Calculated properties

CrRh (space group P4/mmm, no. 123), (110) slab, 9.2 Å slab by v2-sregTM -> magnetic moment 1.5 μ_B/atom
Ir₃Co (space group R-3m, no. 166), (11-20) slab, 6.7 Å slab by PBEsol+SOC -> magnetic moment 0.5 μ_B/atom
CuAgMnSiS₄ (space group I-4, no. 82) by DD-r²SCANH -> magnetic moment 0.6 μ_B/atom
La₂CoCuO₆ (space group R-3, no. 148), (11-20) slab, 5.5 Å slab by r²SCAN -> magnetic moment 0.2 μ_B/atom
CoCrS2Br2 (space group P21/m), sheet, 1 layer by vdW-DF -> magnetic moment 0.5 μ_B/atom
SrCuMnGe₂ (space group I-4m2, no. 119), (100) slab, 8.4 Å slab by HISS -> magnetic moment 0.8 μ_B/atom
Ca2CrNbO6 (space group P21/c), (010) surface, 11.0 Å film by PBEsol (remark: not the ground state) -> magnetic moment 0.3 μ_B/atom
MnCoB₂ (space group Pmc2₁, no. 26), (010) slab, 7.9 Å slab by PBEsol -> magnetic moment 0.8 μ_B/atom
MgMnAu2 (space group P4/mmm) by HSE06 -> magnetic moment 1.1 μ_B/atom
CoPd₂Al₃ (space group P4/mmm, no. 123) by TM -> magnetic moment 0.1 μ_B/atom
CuZrF₆ (space group C2/m, no. 12), (001) slab, 12.4 Å slab by PBEsol+U -> magnetic moment 0.1 μ_B/atom
MnRuIrGe (space group F-43m, no. 216), (110) slab, 8.5 Å slab by r²SCAN+rVV10 -> magnetic moment 0.9 μ_B/atom
Ru2Co3 (space group Immm) by LDA -> magnetic moment 0.8 μ_B/atom
Mn₅Fe₂Ni₃ (space group P4/mmm, no. 123) by PBEsol -> magnetic moment 1.9 μ_B/atom
Co₈Al (space group I4/mmm, no. 139), (001) slab, 5.2 Å slab by PBEsol -> magnetic moment 1.5 μ_B/atom
GdP5 (space group P21/m), (001) surface, 15.5 Å film by HSE06 (remark: doubtful: the cells may differ in a second way, such as a distortion that only some of them made, so their differences needn't come from the stated change) -> magnetic moment 1.2 μ_B/atom